Simulation summary

HSE06 predicts that Cd2Fe3Si (R-3m) (+2.4% biaxial strain in the (0001) plane, other dimensions held) has a net magnetic moment of 1.42 μB per atom.

r2SCAN predicts that MgCu2In2S5 (Cm) has a lattice constant a of 20.50 Å, a lattice constant b of 3.956 Å, a lattice constant c of 5.511 Å, a density of 4.177 g/cm³, a mean distance to the nearest neighbour of 2.353 Å and a β of the conventional cell of 105.5 °.